First-principles data

PBEsol at r2SCAN's lattice predicts that P on Si's site next to a vacancy of O in alpha-quartz SiO2 (P3221) (charge -1, C1 symmetry, local vibrational mode: the highest of 2, mostly of atoms other than the defect's P, in a phonon gap) (remark: its lab check passed, but had no case like this) has a harm. freq. of 943 cm⁻¹.
r2SCAN+rVV10 predicts that a gain peak (mostly the P-H stretch of PH2 bonded to Si) in the infrared difference spectrum (after less before, reacting groups only, field normal to the surface, 20 cm-1 line width) of the step PH3(g) → PH2* + H* (at the two atoms of one dimer (bare Si and bare Ge)) on clean 2×1-reconstructed Si(001) surface (2.4 nm² cell) (remark: the product may have lower forms) has a harm. freq. of 2355 cm⁻¹.